Within PBEsol, ordered CdPbSb1.5P0.5 (C2) is found to have a density of states within about 0.2 eV of the Fermi level of 0.109 states/eV per atom. Within r2SCAN, Y3Pd2Cd4 (C2/m) is found to have a calculated band gap of 0.0 eV. RuPt (P4/mmm) (+3.38% shear strain between [001] and [100]) was studied in PBEsol (remark: without LO-TO splitting), where its highest zone-center phonon equals 220 cm⁻¹. Within HSE06, HfVMo2N2 (Amm2) is found to have a density of states within about 0.2 eV of the Fermi level of 0.503 states/eV per atom. BaPbPCl (R3m) was studied in HSE06, where its calculated band gap equals 1.9 eV. Within PBEsol, Co4NiVS8 (R3m) is found to have a lattice constant a of 6.696 Å, a lattice constant c of 15.34 Å, a density of 5.032 g/cm³ and a mean distance to the nearest neighbour of 2.134 Å. LaIrSbO6 (P312) was studied in LAK, where its density of states within about 0.2 eV of the Fermi level equals 0.200 states/eV per atom, its spin polarisation near the Fermi level equals -98.42 % and its largest spin moment on one atom equals 0.753 μB. fluorine (R-3m) (P = 4 GPa) was studied in rVV10 (remark: doubtful: two programs disagree under rVV10), where its electron effective mass equals 1.19 electron masses. tetrachlorosilane (I-43m) was studied in TASK, where its hole mass (harmonic mean over directions) equals 3.271 m_e and its median energy of the optical transitions equals 12.82 eV. Within PBEsol, Ca2Co2N3 (C2/m) (at 10 GPa) is found to have a density of states within about 0.2 eV of the Fermi level of 0.757 states/eV per atom, a largest spin moment on one atom of 0.000 μB and a spin polarisation near the Fermi level of -4.01 %. Within HSE06, Sr6SSe3Te2 (C2/m) (fixed Ba6SSe3Te2 cell) is found to have a mean distance to the nearest neighbour of 3.226 Å and a mean distance from the Sr site to its 6 nearest neighbours of 3.370 Å. Within HSE06, titanium monoselenide (Pnma) is found to have a calculated band gap of 0.0 eV. Within WC, Hg3BiI3 (Pm) (-4.5% uniaxial strain along [010], other dimensions held) is found to have an energy relative to the unstrained cell of 8.557 meV/atom and a uniaxial stress, positive in tension of -1.480 GPa. AgInGeS4 (I-4) was studied in r2SCAN, where its electron effective mass equals 0.26 electron masses. TlInMnSnI6 (R3) was studied in HSE06, where its volume equals 42 Å³ per atom. Within rVV10, C2H8ClNOGe (P-1) is found to have a formation energy of -0.2 eV per atom.